First-principles data

Crystal	Space group	System	Method	Remark	Result	lab value
AgIn(Te<sub>1−x</sub>S<sub>x</sub>)<sub>2</sub> (x = 0.9)	I-42d, No. 122	randomly substituted solid solution	HSE06	-	theoretical E<sub>g</sub>^SOC 1.29 eV; theoretical band-gap bowing 1.33 eV; bowing parameter with spin-orbit coupling 1.21 eV	-
Ge	-	interstitial magnesium diffusion, 2+ charge state	HSE06	-	migration energy for three-dimensional diffusion 0.80 eV	-
(11-1)-oriented monoclinic SrTiO<sub>3</sub> surface	P2<sub>1</sub>/m, No. 11	top layer O, then 2 O, from the bulk band edges	HSE06	-	electron affinity χ 1.37 eV	SrTiO3 (perovskite, Pm-3m): electron affinity = 4.1 eV
Al11O15N	P1	F on O's site, site 1a at 0.5 1.0 0.25, in the growth that favours it most	r2SCAN with HSE06 band edges	further charges may be stable	E<sub>f</sub>(q = +1, E<sub>F</sub> = E<sub>VBM</sub>) -3.25 eV; E<sub>f</sub>(q = -1, E<sub>F</sub> = E<sub>VBM</sub>) 8.24 eV	-
trigonal Yb<sub>2</sub>O<sub>2</sub>(CN<sub>2</sub>)	P-3m1, No. 164	(01-11)-oriented surface, top layer O, then N	r2SCAN	-	mean of the two principal surface stresses (tension positive) 1.6 N/m	-
(111)-oriented triclinic Na<sub>2</sub>SO<sub>4</sub>·8H<sub>2</sub>O surface	P-1, No. 2	top layer half a layer of O<sub>2</sub>H<sub>2</sub>, then NaH<sub>2</sub>, from the bulk band edges	HSE06	-	electron affinity χ 1.02 eV	-
(10-17)-oriented rhombohedral CaBiO<sub>3</sub> surface	R3, No. 146	top layer Bi, then O, from the bulk band edges	r2SCAN	-	ionisation energy 4.82 eV	-
triclinic C<sub>16</sub>H<sub>16</sub>O<sub>5</sub>S	P-1, No. 2	V<sub>H</sub>, atomic position 2i: 0.14, 0.72, 0.47	r2SCAN+rVV10 with HSE06 band edges	From another starting structure this defect rearranged the whole cell, so a lower form exists, its energies are upper limits, and its levels may be wrong	E<sub>ZPL</sub> (electron capture, initial charge +1) 2.21 eV; lattice relaxation energy for electron capture by the +1 charge state 0.61 eV; mean phonon energy of the q → q − 1 electron-capture transition with q = +1 106 meV; classical barrier for electron capture by multiphonon emission at a center of charge +1 1.04 eV; emission maximum assuming radiative electron capture by a center of charge +1 1.60 eV; full width at half maximum of the emission band at 300 K for electron capture at charge +1 0.61 eV	-